Calculated properties

* Zr substituting for Ni at the Σ5 (310)[001] symmetric tilt grain boundary in CsCl-type NiAl, one Zr atom per 0.52 nm² of boundary, pulled along its normal at 0 K with the lateral lattice held, 112-site bicrystal 5.7 Å across at its narrowest with boundaries 13 Å apart, strain counted from the clean bicrystal's length, tension positive: PBEsol normal stress (at 0% strain) -4.6 GPa, normal stress (at 3% strain) 2.4 GPa, normal stress (at 6% strain) 7.6 GPa, normal stress (at 9% strain) 12.0 GPa, normal stress (at 12% strain) 15.6 GPa, normal stress (at 15% strain) 18.2 GPa
* uncovered (110) face of molybdenum, Br atom (bonded to Ti, and to 2 Mo of the surface; one of 2 alike) of intact adsorbed TiBr4, adsorbate coverage of 0.89 per nm²: r²SCAN ΔSCF on r²SCAN+rVV10 geometries (remark: its lab check passed, but had no case like this; partly dissociated, with a bond stretched by over 18%; at best metastable, as a reacted form is lower) core-level Br 3d5/2 binding energy (from the Fermi level, calibrated to one measured line) 69.73 eV
* the gas-phase protolysis MoO2(acac)2 + (CH3)3CNH2 → MoO2((CH3)3CNH)(acac) + Hacac, Hacac: acetylacetone (enol), acac: acetylacetonate: PBE0-D3(BJ)//ωB97X-D3(BJ) (remark: the same calculation in ωB97M-V missed its lab check on transition metals' reaction enthalpies) reaction enthalpy at 298 K 48.3 kJ/mol
* bare Si(001) slab with the (2×1) reconstruction, band of the Ge-H stretch of GeH bonded to three Si (one mode per cell) at the reacting site after the step NH3(g) → NH2* + H* (at neighbouring atoms of two dimers in one row (bare Ge and bare Ge)), supercell cross-section 2.4 nm²: PBEsol (remark: not checked against measurements; the product may have lower forms; rough, from few k-points) infrared intensity (per cell, summed over both in-plane directions) 8.9 km/mol
* a regular Al atom (as a self-trapping site) near the interface of amorphous Al2O3 on amorphous InGaZn4O7, 3.7 Å into the amorphous Al2O3 from interface 2, at a site bonded to 4 O, Fermi level at the VBM of amorphous InGaZn4O7: HSE06 (remark: one site in one model; not checked against measurements) formation energy from the neutral site as built (charge 0) 0.00 eV
* the reaction Ru(C2H5)Cp(CO)2* → Ru(C2H4)Cp(CO)2* + H* on Ru(0001) precovered with 5.0 C2H5 per nm², 1.59 nm² cell: harmonic transition-state theory on rev-vdW-DF2 (remark: this method missed its lab check on clean surfaces' barriers; the layer rearranges into a higher form than its reference, and a lower one may exist; the search may have missed a lower arrangement of the layer; any barrier to entering the layer is left out; may be too fast, as any rise to the separated fragments isn't counted) log10 of the reaction probability per collision from the gas (300 °C, if the layer doesn't block it) -6.6
* platinum silicide (PtSi) (Pnma), N at a vacancy of Pt near Pt on Si's site: PBEsol (remark: the crystal distorts easily, so it may depend on the cell; may depend on the cell's size) relaxation volume (192-site supercell) -0.7 Å³, distance from the defect atom to the nearest Si atom 1.71 Å, Bader charge of the N defect atom -2.25 e
* monoclinic hafnium oxide, Mg_Hf–Zr_Hf, q = 0: r2SCAN (remark: such values missed their lab check) initial-state O 1s binding-energy shift from the perfect crystal (one atom 1.2 Å from the defect's centre) -0.42 eV, initial-state O 1s binding-energy shift from the perfect crystal (one atom 1.5 Å from the defect's centre) 2.36 eV, initial-state O 1s binding-energy shift from the perfect crystal (one atom 2.1 Å from the defect's centre) 2.00 eV, initial-state O 1s binding-energy shift from the perfect crystal (one atom 2.4 Å from the defect's centre) 0.10 eV, initial-state O 1s binding-energy shift from the perfect crystal (one atom 2.6 Å from the defect's centre) -0.31 eV, initial-state O 1s binding-energy shift from the perfect crystal (one atom 2.8 Å from the defect's centre) 0.01 eV
* AlN(101̄0) surface passivated with one fluorine atom on every top-layer aluminum and one hydrogen atom on every top-layer nitrogen, etch step *AlF + *N + HF(g) + H2O(g) → *AlF-F + *N-H + H2O(g), where F is shared with Al (HF splitting its H-F bond over AlF and N, with H2O as the proton's relay), supercell cross-section 0.93 nm²: rev-vdW-DF2//r²SCAN+rVV10 (remark: not checked against measurements) co-adsorption energy of both molecules before reaction (negative if bound) -1.11 eV, reaction energy (from the separated reactants to the separated products) 1.53 eV, reaction energy (from the separated reactants to the separated products, at the best site found) 0.17 eV, reaction energy (from the separated reactants to the adsorbed products, before desorption) 0.93 eV
* baddeleyite (zirconia), N_O–Y_Zr, charge +3, spin 1/2, on the O site with 3 Zr at a mean 2.09 Å, about C1 symmetry, nucleus: N with 2 O at 1.34 to 1.36 Å and 2 Zr at 2.42 to 2.62 Å, part of the defect and with the most spin: DD-PBE0 on HSE06 geometries isotropic ¹⁴N hyperfine coupling a 37.9 MHz, axial ¹⁴N hyperfine coupling b (A∥ = a + 2b) 39.5 MHz, quadrupole coupling eQVzz/h of ¹⁴N 4.94 MHz, net spin on the atom (in its Voronoi cell) 0.636 electrons
* HF adsorbed on the Ir (100) facet: optB88-vdW//rev-vdW-DF2 (remark: the same calculation in rev-vdW-DF2 missed its lab check) adsorption energy (negative if bound) -0.20 eV
* atomic B on the Si-terminated hexagonal MoSi2(10-11) surface, lowest-energy site at a coverage of 1.4 B/nm²: rev-vdW-DF2 (remark: this method missed its lab check on pure metals) adsorption energy (B taken from gaseous BH3 minus 3/2 H2, negative if exothermic) -0.88 eV
* reaction Al(iPr-amd)I2* → AlI2* + iPr-amd* on Al/Cu-terminated η2-CuAl(001) (axes b < c < a), iPr-amd: N,N'-diisopropylacetamidinate: RPBE//rev-vdW-DF2 activation barrier from the adsorbed reactant 0.51 eV, energy of the transition state relative to the gas-phase reactant 0.57 eV
* Mo₃Al (Pm3̄n), In_Al defect: optB86b-vdW on r²SCAN geometries (remark: not checked against measurements) solution energy (against bulk In and bulk Al) 1.66 eV
* SiCl3I adsorbed on Si/Ti-terminated Ti5Si3(0001): detailed balance with unit sticking on RPBE//rev-vdW-DF2 (remark: the same calculation in rev-vdW-DF2 missed its lab check on binding energies; the program warned about an electronic state) log10 of the desorption rate constant in s⁻¹ (200 °C) 5.7, log10 of the desorption rate constant in s⁻¹ (300 °C) 7.6, log10 of the desorption rate constant in s⁻¹ (400 °C) 8.9
* the reaction COH* → OH* + C* on Rh(100): r²SCAN+rVV10//rev-vdW-DF2 (remark: not checked against measurements) reaction energy (each species adsorbed separately) -0.61 eV
* bare ZrN(100), ordered monolayer of the thiol C10H5F17S (R-SH → RS* + ½ H2, R = 1H,1H,2H,2H-perfluorodecyl): r²SCAN+rVV10 on rev-vdW-DF2 geometries (remark: this kind of calculation missed its lab check) packing density with the lowest energy per molecule (out of 2.73, 3.18 and 3.82) 2.73 molecules/nm²
* adlayer of atomic Al on Al/Cu-terminated θ-CuAl2(101), cell cross-section 1.41 nm^2: rev-vdW-DF2 work function (0.7 per nm²) 4.50 eV, mean Bader charge per adsorbate (0.7 per nm²) 0.23 e, work function (2.1 per nm²) 4.38 eV, mean Bader charge per adsorbate (2.1 per nm²) 0.10 e, work function (4.3 per nm²) 4.20 eV, mean Bader charge per adsorbate (4.3 per nm²) 0.10 e
* Co replacing Al at the coincident-site interface formed by Al-terminated θ-CuAl₂(001) and O-terminated α-quartz SiO₂(0001), one solute per 1.08 nm² of interface, lattice-matched at 3:5 surface cells with a 15° twist, mismatch strain of 3.5% and -0.4% taken up by SiO₂: RPBE (remark: not checked against measurements; an idealized interface, with no sites tried inside the SiO2; the partner has distorted; may depend strongly on the coverage; the solute relaxes over 1 Å off that site) segregation energy from a substitutional site in bulk CuAl2 (negative if bound) (most stable site) -1.29 eV
* surface-hydroxylated α-Al₂O₃(0001) with bridge-bonded OH at an areal density of 15.3 nm⁻², band of the antisymmetric Ru-C stretch of C bonded to O and Ru (mixed with the skeletal bend at Ru bonded to six C and O; one mode per cell) at the reacting site after the step Ru(chd)(CO)3 → Ru(chd)(CO)2* + CO (chd = 1,3-cyclohexadiene), supercell cross-section 1.4 nm²: PBEsol (remark: the product may have lower forms) mean length of the stretching bonds 1.869 Å
* rutile SnO2 (P42/mnm), Ga on Sn's site next to In on Sn's site, charge -1, spin 1/2, about Cs symmetry, nucleus: Sn with 6 O at 2.06 to 2.08 Å, 4.79 Å from the atom with the most spin, mean of 2 alike: DD-PBE0 on HSE06 geometries (remark: the isotropic part lacks core polarization) isotropic ¹¹⁹Sn hyperfine coupling a 10.6 MHz, axial ¹¹⁹Sn hyperfine coupling b (A∥ = a + 2b) -0.79 MHz
* O vacancy with 2 added F atoms near the amorphous HfO₂/amorphous SiO₂ interface, d_int = 5.5 Å (in a-SiO₂, from interface #1): HISS (remark: one site in one model; not checked against measurements) passivation reaction energy (negative if exothermic) exchanging atoms with F2 molecules (Fermi level at mid-gap of amorphous HfO2) -8.24 eV, passivation reaction energy (negative if exothermic) from 2 HF, releasing H2 (Fermi level at mid-gap of amorphous HfO2) -2.16 eV
* interstitial La in amorphous HfSiO₄, +3 charge state, average over supercells: DD-PBE0 on r²SCAN geometries (remark: not checked against measurements; a learned potential made the glass; a lower path may be missing; the glass settles at the lowest site, which raises the barrier) barrier to migrate 10 Å from its lowest site 3.33 eV
* non-crystalline Si₂N₂O with functional groups at areal densities of 1.7 nm⁻² (NH₂), 3.4 nm⁻² (OH) and 3.4 nm⁻² (NH), etch step (*NH)2(*O)SiF + HF(g) → (*NH)2SiF2 + *OH (HF breaking the Si-O back bond), 1.18 nm² cell, at the silicon atom that initially has bonds of 1.59 Å to fluorine, 1.64 Å to oxygen and 1.69 and 1.71 Å to nitrogen and loses the 1.64 Å bond: r²SCAN+rVV10 (remark: one patch of a glass that a learned potential made; one site of one small amorphous model; the surface is metastable, as it has a lower form) zero-point correction to the activation barrier (from the adsorbed state) -0.01 eV, zero-point correction to the adsorption energy before reaction 0.05 eV
* TaP (I41md), free-standing 1.14 nm thick (001) film, 8 atomic layers, unlike faces with the top one Ta-terminated, with 9 F atoms/nm² adsorbed in an ordered layer on the top face, 300 K, current along the less conductive in-plane <100> axis: PBEsol + non-self-consistent spin-orbit coupling on rescaled r²SCAN geometries (remark: not checked against measurements) ballistic conductance per width 3.60 G₀/nm, ballistic conductance per cross-sectional area 0.246 ×10¹⁵ S/m², ratio to the bulk's ballistic conductance per area 6.89, ratio to the bulk's conductivity (at the same constant relaxation time) 5.54
* clean Pt(111) single-crystal surface, ordered monolayer of the carboxylic acid C11H5F17O2 (R-COOH → RCOO* + ½ H2, R = 1H,1H,2H,2H-perfluorodecyl), 3 molecules/nm², 1 per cell: r²SCAN+rVV10 on rev-vdW-DF2 geometries (remark: not checked against measurements) reaction energy per molecule (from the uncoated surface and the gas, negative if favourable) -1.32 eV, work function of the uncoated surface 5.84 eV
* zinc-blende silicon carbide, Coᵢ defect, charge state +1, 2 unpaired electrons, free-carrier scattering neglected: r²SCAN + T-matrix and Boltzmann transport (remark: this method missed its lab check on dopants that give free carriers; the defect's scattering is probably a little low; leaves out scattering by the defect's spin or reorientation; may not be converged in the phonon mesh; rough, as it's largely extrapolated to long waves) lattice thermal conductivity at 300 K (1e21 defects/cm³) 77.9 W/(m K)
* Sc/Cl co-substituted anatase TiO₂ with 1 Sc on the Ti sublattice and 1 Cl on the O sublattice per 16 f.u., lowest-energy config. found, stress = 0, SG Pm, ideal anatase axes a ≤ b: PBEsol on r²SCAN+rVV10 geometries (remark: this method missed its lab check) optical permittivity along a 6.63, optical permittivity along b 6.52, optical permittivity along c 6.15
* O substituting for C, plus added H, near the SiO₂/4H-SiC(112̄0) interface, distance 2.5 Å from interface 1 into 4H-SiC: HSE06 (remark: one site in one model) net spin moment (charge state -1) 0.00 μB
* gaseous SnH(NMe2)2, name: bis(dimethylamido)hydridotin: G0W0@ωB97X-D3(BJ)//ωB97X-D3(BJ) (remark: not checked against measurements) binding energy of occupied level 1 (counted from the highest, with levels of like energy grouped) 7.2 eV, binding energy of occupied level 2 (counted from the highest, with levels of like energy grouped) 7.8 eV, binding energy of occupied level 3 (counted from the highest, with levels of like energy grouped) 8.4 eV, binding energy of occupied level 4 (counted from the highest, with levels of like energy grouped) 8.6 eV, binding energy of occupied level 5 (counted from the highest, with levels of like energy grouped) 9.4 eV, binding energy of occupied level 6 (counted from the highest, with levels of like energy grouped) 11.0 eV
* wurtzite gallium nitride, In_Ga–Fᵢ, charge 0, spin 1/2, about C1 symmetry, nucleus: N with 4 Ga at 1.93 to 1.95 Å, 2.77 Å from the atom with the most spin: DD-PBE0 on HSE06 geometries (remark: this charge is never the stable one) isotropic ¹⁴N hyperfine coupling a 8.61 MHz, axial ¹⁴N hyperfine coupling b (A∥ = a + 2b) 2.73 MHz, quadrupole coupling eQVzz/h of ¹⁴N -0.34 MHz, net spin on the atom (in its Voronoi cell) 0.049 electrons
* Hf₀.₇₅Zr₀.₂₅O₂ in the orthorhombic Pbcn structure with 3.12% Ba on the cation sublattice and 1.56% charge-compensating vacancies on the O sublattice, zero external stress, random alloy modelled by one Hf₂₃Zr₈BaO₆₃ SQS: r2SCAN (remark: not checked against measurements) shortest edge of the pseudocubic cell 4.949 Å, middle edge of the pseudocubic cell 5.239 Å, longest edge of the pseudocubic cell 5.725 Å